DFT results

Sc2Rh3Al in P4/mmm; DFT (r2SCAN); wavelength (dip in reflectance) 430 nm; reflectance (dip in reflectance) 32 %
FeRhAl2 in P4/mmm; DFT (r2SCAN); wavelength (dip in reflectance) 410 nm; reflectance (dip in reflectance) 36 %
CaAg3Al2 in Cmmm; DFT (r2SCAN); wavelength (dip in reflectance) 460 nm; reflectance (dip in reflectance) 49 %
Y4Zn2In5 in P2/m; DFT (r2SCAN); wavelength (dip in reflectance) 510 nm; reflectance (dip in reflectance) 52 %